MnCo$_2$ (Fd-3m), Fe at the Mn position, 1 out of 8 | DFT (r2SCAN) | near-Fermi-level density of states (DOS, window half-width ≈ 0.4 eV) 0.762 states/eV per atom | spin polarisation near the Fermi level -64.59 % | net spin magnetization integrated over the cell 57.1 Bohr magnetons | maximum local spin moment 3.702 Bohr magnetons
In$_5$N$_2$PAs$_2$ (Cm), Sb at the As position, 1 out of 6 | r2SCAN+SOC | near-Fermi-level density of states (DOS, window half-width ≈ 0.4 eV) 0.041 states/eV per atom
Sr$_2$CaIr (Pnma) | optB88-vdW | near-Fermi-level density of states (DOS, window half-width ≈ 0.4 eV) 0.531 states/eV per atom
Y$_2$CuAs$_2$ (P6$_3$/mmc) | r2SCAN+SOC | near-Fermi-level density of states (DOS, window half-width ≈ 0.4 eV) 0.302 states/eV per atom
ZrTaC$_2$ (R-3m), neutral C vacancy defect (next to 6 Ta), periodic cell with 32 atoms | hybrid DFT (HSE06) | near-Fermi-level density of states (DOS, window half-width ≈ 0.4 eV) 0.221 states/eV per atom
Ru3IrCu2Al6 (P4/mmm), neutral Ir vacancy, 48-atom cell | SG4 | near-Fermi-level density of states (DOS, window half-width ≈ 0.4 eV) 0.486 states/eV per atom
Hf2ZrTi5N8 (R3m), C substituting for N (site 2 of 8), 4.17% C | HISS (remark: doubtful: the cells may differ in a second way, such as a distortion that only some of them made, so their differences needn't come from the stated change) | near-Fermi-level density of states (DOS, window half-width ≈ 0.4 eV) 0.260 states/eV per atom
Ti$_2$Mo$_2$S$_7$Te (P3m1), neutral Te-on-S antisite defect (site 6 of 7), periodic cell with 36 atoms | r2SCAN+D3(BJ)-ATM | near-Fermi-level density of states (DOS, window half-width ≈ 0.4 eV) 0.302 states/eV per atom | spin polarisation near the Fermi level 24.65 % | maximum local spin moment 0.553 Bohr magnetons